{"formula": "thermal ALD of Mo on Mo(110) from Mo((CH3)3CN)2(N(CH3)2)2, then chd", "case": "doses: 10 Pa for 2 s then 100 Pa for 10 s, with 5 s purges, chd: 1,3-cyclohexadiene", "xc": "a mean-field microkinetic model on RPBE//rev-vdW-DF2 (worse than guessing on published processes)", "remark": "this model missed its lab check; the model has no sink for the precursor's carbon, so any that stays limits growth; no growth of Mo, with solid Mo2C favoured; that may be false, as this functional puts deposition too far uphill", "net Mo loading per cycle at T = 100 °C [atoms/nm²]": 0.00, "net Mo loading per cycle at T = 200 °C [atoms/nm²]": 0.00, "net Mo loading per cycle at T = 300 °C [atoms/nm²]": 0.00, "net Mo loading per cycle at T = 400 °C [atoms/nm²]": 0.00}
{"formula": "thermal atomic layer deposition of Mo3Si from MoOCl4 followed by SiH2I2 on the Si-terminated Mo3Si(110) surface", "case": "doses: 10 Pa for 2 s then 100 Pa for 10 s, with 5 s purges", "xc": "a mean-field microkinetic model on RPBE//rev-vdW-DF2 (worse than guessing on published processes)", "remark": "this model missed its lab check; some by-products' volatility is assumed; saturation is unsure, as dense layers rebuild the surface; etching; that may be false, as this functional puts deposition too far uphill; the amount may depend on the film's assumed reach; the cycles swing, perhaps falsely, and their mean is taken; etching may be this functional's error", "net Mo loading per cycle at T = 200 °C [atoms/nm²]": -3.9, "net Si loading per cycle at T = 200 °C [atoms/nm²]": 1.6}